Calculated properties

DFT (PBEsol) gives Cd₂HgZn₃Te₆ (space group P3m1) a formation energy of -0.3 eV per atom.